Computed values

We ran r2SCAN meta-GGA on Nb2TaN3(010) surface in #38 (8.9-Å-thick slab) and found that its surface energy is 3.3 J/m2.

We ran PET-OMat-S+D3(BJ) (machine-learned potential) on a neutral sulfur antisite on the antimony site (S_Sb) (3-fold site) in Sb2STe2 in #160 (35 atoms per supercell, pure elements as reference) and found that its formation energy is 1.4 eV.

We ran HSE06 hybrid DFT on a thin (001)-oriented layer of KCl (≈12 Å thick, K → Au substitution at the outermost K sites) and found that its electron affinity is 5.5 eV.

We ran HSE06@PBE on a free-standing 2D crystal of CdI2-type PtO2 (4 monolayers) and found that its electron affinity is 5.1 eV.

We ran DFT (PBEsol) on RbKAg8Te3Se3 in Pmm2 and found that its density is 6.724 g/cm³, its mean distance to the nearest neighbour is 2.790 Å, its lattice constant a is 4.315 Å, its lattice constant b is 10.52 Å, its lattice constant c is 8.742 Å and its mean distance from K to its 4 nearest neighbours is 3.490 Å.

We ran PBE0@PBE on LuYO3 in #12 and found that its calculated band gap is 6.7 eV.

When a neutral vacant antimony site (Va_Sb) in SbAs4 in #12 (Sb-rich case, periodic cell with 30 atoms) is calculated with DFT (PBE), the formation energy is 0.9 eV.

We ran DFT (PBEsol) on a neutral vacant nitrogen site (Va_N) in AlZr2N MAX phase (32 atoms per supercell, pure elements as reference) (remark: doubtful: it includes the strain energy of another functional's geometry) and found that its formation energy is 5.0 eV.

We ran DFT-LDA on Sn4SeSO6 in #160 and found that its mean electron effective mass is 0.28 m_e.

When the (110) surface of MoGeSi in I4mm (6.9 Å film) is calculated with DFT (PBEsol), the surface energy is 2.2 J/m2.

When a sheet of InGaSe2 in P3m1 (3 layers) is calculated with PBE0@PBE (remark: doubtful), the electron affinity is 4.3 eV.

When SnHfSr2O6(100) surface in #87 (5.8-Å-thick slab) is calculated with DFT (PBE), the surface energy is 0.9 J/m2.

When the (110) facet of tetra-auricupride (CuAu) (6.1-Å-thick slab) is calculated with EAM (force field), the surface energy is 1.4 J/m2.

When NiPtCoMn in #25 is calculated with DFT (PBEsol), the volume is 12 Å³/atom.

When ordered In0.8Al0.2P0.6Sb0.4(11-20) surface in #160 (8.6-Å-thick slab) is calculated with DFT (PBEsol), the calculated band gap is 1.0 eV.

We ran DFT (PBE) on CoAl in #187 and found that its calculated band gap is 0.0 eV. When CoAl (Pm-3m) is measured, the band gap is 0 eV (metallic, no gap).

When cinnabar-type HgTe(10-10) surface (6.5-Å-thick slab) is calculated with PBE+D3(BJ), the ionization energy is 4.8 eV. As measured, HgTe (F-43m) has an ionisation energy of 5.5 eV (photoelectric threshold).

When AlGaScN3(110) surface in #107 (6.5-Å-thick slab) is calculated with DFT (PBE) (remark: doubtful: it includes the strain energy of another functional's geometry), the surface energy is 0.9 J/m2.

When S substituting for Te (next to 6 Ge) in Sc2Ge2Te5 in P-3m1 (1 in 20) is calculated with DFT-LDA (remark: doubtful: the reference from which the result counts may be unsound), the substitution energy is -0.3 eV.

We ran DFT-LDA on an arsenic substitutional on silicon (As_Si) (next to 2 Ni, 1 Pd and 4 Pt) in Ni3Pd2Pt3Si4 in #6 (1 of 8 replaced) (remark: doubtful: it includes the strain energy of another functional's geometry) and found that its substitution energy is 1.4 eV.

When orthorhombic CrB(001) surface (8.7-Å-thick slab) is calculated with DFT-LDA (remark: doubtful), the calculated band gap is 0.0 eV. In the lab, bulk CrB (orthorhombic, Bf type, Cmcm) shows a band gap of 0 eV (metallic, no gap).

We ran DFT (PBE) on ordered ZnS0.4Se0.2Te0.4(010) surface in #44 (6.2-Å-thick slab) and found that its surface energy is 0.3 J/m2.

When a free-standing 2D crystal of Mo3Se2S4 is calculated with r²SCAN+rVV10, the electron affinity is 4.2 eV.

We ran DFT (PBEsol) on Mg2AsI(11-20) surface in #156 (4.1-Å-thick slab) and found that its electron affinity is 3.8 eV.